DFT (r2SCAN) gives Ag3Cu3P2S8 [P1] an isochoric specific heat at 298 K of 0.428 J/(g K). DFT (r2SCAN) predicts that LaMgAuP2 [P3m1] has an isochoric specific heat at 298 K of 0.274 J/(g K). DFT (r2SCAN) gives Nd3NiGaS7 [P6_3] an isochoric specific heat at 298 K of 0.350 J/(g K). DFT (r2SCAN) gives BaCa2F6 [C2/m] an isochoric specific heat at 298 K of 0.604 J/(g K). DFT (r2SCAN) predicts that Na2Mo2O7 [Cmce] has an isochoric specific heat at 298 K of 0.597 J/(g K). r2SCAN+rVV10 gives MnGaAlSe4 [I-4] an isochoric specific heat at 298 K of 0.346 J/(g K). DFT (r2SCAN) predicts that Zn4MnOS4 [Cm] has an isochoric specific heat at 298 K of 0.481 J/(g K). DFT (r2SCAN) predicts that CuSi2P3 [Cc] has an isochoric specific heat at 298 K of 0.576 J/(g K). DFT (r2SCAN) gives EuAl3(BO3)4 [C2] an isochoric specific heat at 298 K of 0.626 J/(g K). r2SCAN+rVV10 gives Sr2ZnBiAs [Cmc2_1] an isochoric specific heat at 298 K of 0.231 J/(g K). r2SCAN+rVV10 gives Ag2InGaTe2Se2 [C2] an isochoric specific heat at 298 K of 0.237 J/(g K). DFT (r2SCAN) predicts that K2Se2O7 [C2/c] has an isochoric specific heat at 298 K of 0.602 J/(g K).